Calculated properties

With r2SCAN with HSE06 band edges, we obtain for a Mn substitutional on Mg in Ga4MgO7 (#15) (at the defect's most favorable μ limit) a formation energy (EF = Eg/2) of -0.47 eV. Calculations on Zn2Ca6N (#14) with r²SCAN yield a magnitude of the N quadrupole coupling constant of 0.148 MHz and a frequency of the uppermost N NQR line of 0.126 MHz. With r2SCAN shifted to the HSE06 gap, we obtain for Pu2CrK3S6 (#12) a direct optical absorption coefficient α at λ = 589 nm of 14 per μm. With r²SCAN, we obtain for V4CsS8 (#5) a NV (300 K) of 2.6e+19 cm^-3, an E(VB) − E(VB−1) in the spin channel of the valence-band maximum of 0.11 eV and an energy separation between the spin-up and spin-down valence-band maxima of 0.08 eV. With r2SCAN+rVV10, we obtain for TcWTe4 (#1) a magnetic moment per atom of 0.00 μB/atom. Calculations on Ni2Sr3Ge4 (#12) with r²SCAN yield a visible transmittance T_vis at a film thickness of 10 nm of 42 %. With HSE, we obtain for Sb on Sn's site in Cu2MgSnSe4 (I-4) a (1+/0) donor level above the valence band of 0.53 eV and a (1+/0) donor level below the conduction band of 0.44 eV. With GW (G0W0@HSE06), we obtain for HgCu2GeTeS3 (#8) a calculated band gap Eg of 1.05 eV. With HSE06 with spin–orbit coupling, we obtain for electrons in the conduction band of ZnAgPS4 (#33) a maximum power factor divided by relaxation time at 300 K with a Seebeck coefficient magnitude of at least 100 μV/K of 11 ×10¹⁰ W/(m K² s). With r2SCAN with HSE06 band edges, we obtain for a Ti substitutional on Nb in corundum-type Nb2Mg4O9 (at the defect's most favorable μ limit) a formation energy E_f of the defect with charge 0 for a Fermi level at the top of the valence band of 2.02 eV and a formation energy E_f of the defect with charge -1 for a Fermi level at the top of the valence band of 3.14 eV. Calculations on Mo on Mn's site in AgMnO4 (P21/c) (in equilibrium with the phases into which the crystal would decompose) with r2SCAN with HSE06 band edges yield a formation energy E_f of the defect with charge +1 for a Fermi level at the top of the valence band of 1.38 eV, a formation energy E_f of the defect with charge 0 for a Fermi level at the top of the valence band of 0.84 eV and a formation energy E_f of the defect with charge -1 for a Fermi level at the top of the valence band of 1.01 eV. Calculations on VSmO3 (#14) with r2SCAN+U yield a G-modulus of 91.1 GPa, a Young's modulus of elasticity of 237 GPa, a ν of 0.30, a theoretical density of 7.11 g/cc, a bulk modulus (K) of 195 GPa and a universal anisotropy factor AU of 0.23. In experiments on VSmO3 (perovskite, Pnma), the density is 7.03 g/cm³ (from unit-cell volume). With r²SCAN, we obtain for Pt2PdF9 (#5) a calculated band gap Eg of 0.19 eV. Calculations on 1L-MoSSe (S side down) on an AuAl2(111) electrode with r2SCAN+rVV10 yield a vacuum level with the sheet relative to that without it of -0.233 eV. Calculations on IrRhB (#11) with r²SCAN yield a Vzz(Ir) of -10.6 ×10²¹ V/m², a η of the EFG at Ir of 0.36, a magnitude of the Ir quadrupole coupling constant of 208 MHz and a frequency of the uppermost Ir NQR line of 106 MHz. With r²SCAN, we obtain for Y8CuGa2 (C2/m) an atomic volume of 27.0 Å³ per atom.